Computed values

Task: estimate the r2SCAN+rVV10 result for KBiTe$_{2}$ (R$\bar{3}$m, no. 166).
Answer: volume per atom 36.4 Å3/atom

Q: What does DFT (r2SCAN) give for CrTi$_{3}$(PO$_{4}$)$_{6}$ (R3, no. 146)?
A: The aa component of the lattice thermal conductivity tensor at 300 K (BTE with r2SCAN force constants) is 1.39 W m-1 K-1, the component of the lattice thermal conductivity tensor along b at 300 K (DFT-r2SCAN, BTE) is 1.39 W m-1 K-1, the c-axis lattice thermal conductivity at 300 K from the Boltzmann transport equation with r2SCAN is 1.32 W m-1 K-1, the phonon mean free path at 50% cumulative lattice thermal conductivity at 300 K (BTE, r2SCAN) is 1.1 nm, the direction-averaged phonon thermal conductivity of the isotopically pure crystal at 300 K from the Boltzmann transport equation with r2SCAN is 1.37 W m-1 K-1 and the four-phonon (4ph) share of scattering among the phonons responsible for heat transport at 300 K from the Peierls–Boltzmann equation in r2SCAN is 27.4 %.